r2SCAN+rVV10 shifted to the HSE06 gap predicts that Na2BaNpBr8 (space group P2/m) has a n_b(589 nm) of 1.88, an index of refraction at 589 nm for light polarized 38° from the c-axis of 1.88 and a refractive index at 589 nm in a direction 39° from the a axis of 1.91.

r2SCAN+U predicts that Bi2CoAlO6 (space group R3) has an average Bader charge of Bi of 1.97 e, an average Bader charge of Co of 1.54 e, an average Bader charge of Al of 2.59 e and an average Bader charge of O of -1.35 e.

r2SCAN+rVV10 predicts that In6Te7 (space group P21/m) has an average volume of indium atoms by Bader partitioning of 22.8 Å^3 and an average volume of tellurium atoms by Bader partitioning of 38.5 Å^3.

r²SCAN gives Mn2GeS4 (space group Pnma) a C11 of 92.0 GPa, a C12 of 39.1 GPa, a C13 of 35.6 GPa, a C22 of 92.0 GPa, a C23 of 35.5 GPa and a C33 of 142 GPa.

r2SCAN+rVV10 predicts that C10H16BrN3 (space group Cc) has a closest H–N contact distance of 1.01 Å, a closest C–H contact distance of 1.08 Å, a closest C–N contact distance of 1.33 Å, a NN C–C separation of 1.39 Å and a closest H–Br contact distance of 2.40 Å.

r²SCAN gives Na5Gd4Si4O16F (space group I-4) a bulk-to-shear modulus ratio of 2.23, a longitudinal wave velocity of 5.92 km s⁻¹, a sound velocity v_T (shear mode) of 3.14 km s⁻¹, an average sound speed v_avg of 3.51 km s⁻¹, a T_Debye of 451 K and a theoretical minimum κ_L of 1.3 W/m·K.

r²SCAN gives Ag4TiS4 (space group I-42m) a conduction-band effective mass of 1.40 m0.

r2SCAN+U predicts that SrMn3(P2O7)2 (space group P21/c) has a shear modulus of elasticity of 43.5 GPa, a Young's modulus E of 112 GPa, a Poisson ratio (ν) of 0.29, a crystal density of 3.69 g/cm³, a K of 87.0 GPa and an elastic anisotropy (universal index) of 0.22.

r²SCAN gives Ti6TaAl5 (space group Cmmm) a B_0 of 127 GPa.

r²SCAN predicts that GdPd3As2 (space group C2/m) has a C11 of 200 GPa, a C12 of 99.5 GPa, a C13 of 108 GPa, a C22 of 177 GPa, a C23 of 114 GPa and a C33 of 158 GPa.

r2SCAN+U gives ZnCo(HPO3)2·5H2O (space group P-1) a closest H–O contact distance of 0.97 Å, a closest H–P contact distance of 1.41 Å, a closest P–O contact distance of 1.50 Å, a closest Zn–O contact distance of 1.95 Å and a closest Co–O contact distance of 2.01 Å.

r²SCAN predicts that Li2AmO3 (space group Cmmm) has a ΔE_f of -2.52 eV per atom.